First-principles data

crystal & case & functional & remark & result \\
\hline
MFM capacitor at V = 0 (film: Pca21 Hf$_{0.5}$Zr$_{0.5}$O$_{2}$ (001), both electrodes: W (110)) & 8 cation planes, ordered alloy, coherently strained bcc W, abrupt single-domain, P (vs cubic fluorite) from bottom to top, O_i between cation planes 3 and 4 from the bottom, 1 per 79 Å², neutral cell & PBEsol on r2SCAN+rVV10 geometries & not checked against measurements & ΔE$_{f}$(added O), O$_{2}$ reference at 0 K, uncorrected 1.31 eV \\
surface step SiH$_{4}$* → SiH$_{3}$* + H* on the Ni termination of δ-Ni$_{2}$Si(100) (cell axes b < a < c) covered beforehand with 5.7 CO per nm² & 1.05 nm² of surface per periodic cell & optB88-vdW//rev-vdW-DF2 & the same calculation in rev-vdW-DF2 missed its lab check on clean surfaces' barriers; the layer rearranges into a higher form than its reference, and a lower one may exist; no saddle was found on the path & maximum of the proposed path's energy profile (separately adsorbed products set to zero) 0.01 eV; top of the proposed energy profile, with the gas-phase reactant as the zero of energy -1.18 eV; difference in the proposed energy profile's maximum, precovered minus clean surface, with the gas phase as energy zero 0.27 eV \\
aqueous conversion of [Cd(SO4)2(H2O)4]²⁻ (octahedral, singlet, ligand bound by 2 sulfuryl O) to [Cd(SO4)2(H2O)5]²⁻ (pentagonal bipyramidal, singlet, ligand bound by 2 sulfuryl O) & balanced by liquid water; ligand, in any protonation state: sulfate & PBE0-D3(BJ)/SMD//B3LYP-D4 with no outer waters & not checked against measurements & Gibbs energy change under standard-state conditions at 25 °C 26.2 kJ/mol \\
As$_{2}$Se$_{3}$ in non-crystalline form & one triplet O2 molecule, deepest energy well in a single cell, centered 2.8 Å from the closest atom of the undisturbed matrix, with a closest contact of 3.00 Å between O and As & r2SCAN+rVV10 & not checked against measurements; a learned potential made the glass; the search can miss sites where the gas takes an electron or reacts & gas insertion energy E$_{ins}$ (w.r.t. the free gas, negative for binding) -0.16 eV; zero-point energy correction to the solution energy 0.02 eV \\
reaction Co(iPr-dad)2* → Co(CH3CH(CH3)NCHCNCH(CH3)CH3)(iPr-dad)* + H* on Co/Si-terminated CoSi(100) precovered with 20.5 Co per nm² & 1.56 nm² cell, iPr-dad: 1,4-diisopropyl-1,4-diazabutadiene & harmonic transition-state theory on RPBE//rev-vdW-DF2 & the surface itself rearranges; may include the slab's own magnetism; DFT didn't follow the whole path; may be too fast, as any rise to the separated fragments isn't counted & log10 of the reaction probability per gas-surface collision at 300 °C -11.8 \\
clean InN(000-1)-2×2 with In adatoms & reaction Al(CH3)3(g) → Al(CH3)2* + CH3* (dissociative adsorption; Al(CH3)2 goes to the N rest atom and CH3 to the In adatom) at an adatom and the nearest rest atom (bare In and bare N), 1.30 nm² cell & r2SCAN+rVV10 & - & change in activation energy on including ZPE, with the adsorbed state as the initial state -0.01 eV; zero-point correction to E$_{TS}$, with the separated reactants as the zero of energy 0.00 eV; zero-point correction to E$_{ads}$ before reaction 0.01 eV; zero-point vibrational contribution to the energy of reaction, with the separated reactants as the zero of energy and the product as the final state 0.03 eV \\
B atom migration along the coincidence-matched Cu(111)/TiN(111) heterointerface with Ti-terminated TiN & domain-matched at 4:3 surface unit cells, 30° twist, TiN carrying strains of -2.4% and -2.4% & RPBE & the same calculation in r2SCAN missed its lab check; an idealized interface & ΔE$_{sub}$ of B relative to the most stable B state there 0.48 eV; interstitial B energy relative to the most stable B site there 0.00 eV \\
polar orthorhombic (Pca21) HfO2 with La on 6.25% of the cation sites and V on 6.25% of the cation sites & stress-free, one quasi-random Hf28La2V2O64 cell, single domain, axis 1 the long one and 3 along the polarization as counted from fluorite & HSE06 hybrid DFT & not checked against measurements; functionals disagree widely & effective d33,f of a film clamped by its substrate, along c -2.04 pm/V \\